Calculated properties

* A15 Mo$_{3}$Al in Pm$\bar{3}$n: r2SCAN meta-GGA magnetization M 0.0 μ_B/atom
* CsAg$_{2}$TaSe$_{4}$ in Ama2: r2SCAN+rVV10 magnetization M 0.0 μ_B/atom
* Pt$_{5}$TlSi in P4/mmm: r2SCAN meta-GGA magnetization M 0.0 μ_B/atom
* Sr$_{2}$YBiO$_{6}$ in Fm$\bar{3}$m: r2SCAN meta-GGA magnetization M 0.0 μ_B/atom